Computed values

| crystal | system | method | remark | result |
|---|---|---|---|---|
| amorphous In-Ga-Zn-O (In:Ga:Zn = 2:1:1) | Zn atom (bonded to 4 O; 3.72 Å from the defect) at an O vacancy (charge 0; the missing O was bonded to 1 In, 1 Ga and 2 Zn; nearest metals In at 1.5 Å, Ga at 1.8 Å, Zn at 1.8 Å, Zn at 2.8 Å and Ga at 3.7 Å) | r2SCAN meta-GGA | not checked against measurements; a learned potential made the glass; with the core hole its sign may differ | initial-state Zn 1s binding-energy shift (relative to its element's mean in the defect-free film) -0.46 eV; initial-state Zn 1s binding-energy shift (relative to the same atom without the defect) 0.19 eV |
| aqueous cleavage of the Si-H bond of SiH(SiH3)2-H (a cluster model of silicon) by water (helped by F⁻) | 3 further explicit waters, etchant at 1 mol/L, associative path | ωB97M-V/SMD//B3LYP-D4 | this method missed its lab check | gas-phase electronic part of the Gibbs energy barrier at 25 °C 51.8 kJ/mol; continuum solvation part of the Gibbs energy barrier at 25 °C 21.2 kJ/mol; zero-point part of the Gibbs energy barrier at 25 °C -11.9 kJ/mol; thermal enthalpy part of the Gibbs energy barrier at 25 °C -2.6 kJ/mol; entropic (-TΔS) part of the Gibbs energy barrier at 25 °C 57.0 kJ/mol |